Crystal  System  Functional  Remark  Result
As on Ga's site near the interface of HfO2 on GaAs(110)  4.9 Å into the GaAs from interface 2, the lower (110) face of GaAs against HfO2, at a site bonded to 4 As  HSE  one site in one model; a metastable level; this method missed its lab check  vertical level above valence band of GaAs (charge -1 to -2) 1.26 eV; relaxation energy after the vertical transition (charge -1 to -2) 0.34 eV; vertical level above valence band of GaAs (charge -2 to -1) 0.59 eV; relaxation energy after the vertical transition (charge -2 to -1) 0.33 eV; mass-weighted displacement ΔQ between the charge states (-1/-2) 3.8 amu^½ Å
missing arsenic atom near the interface of Al0.25Ga0.75As coherently grown on GaAs(001)  at a depth of 5.0 Å in the Al0.25Ga0.75As from interface 1, with 1 Al + 3 Ga as nearest neighbors  HSE  one site in one model; a metastable level; the defect moves or rebonds away from this site; includes a wider rearrangement of the stack; not converged with the cell's size; this method missed its lab check; includes rebonding  vertical level above valence band of GaAs (charge -2 to -3) 1.46 eV; relaxation energy after the vertical transition (charge -2 to -3) 0.50 eV; vertical level above valence band of GaAs (charge -3 to -2) 0.59 eV; relaxation energy after the vertical transition (charge -3 to -2) 0.37 eV; mass-weighted displacement ΔQ between the charge states (-2/-3) 40.9 amu^½ Å
a Ga vacancy near the interface of Al2O3 on Ga-terminated GaAs(001)  9.0 Å into the GaAs from interface 2, the lower cation-terminated (001) face of GaAs against Al2O3, at a site bonded to 4 As  HSE  one site in one model; a metastable level; this method missed its lab check  vertical level above valence band of GaAs (charge -1 to -2) 0.56 eV; relaxation energy after the vertical transition (charge -1 to -2) 0.18 eV; vertical level above valence band of GaAs (charge -2 to -1) 0.25 eV; relaxation energy after the vertical transition (charge -2 to -1) 0.14 eV; mass-weighted displacement ΔQ between the charge states (-1/-2) 3.0 amu^½ Å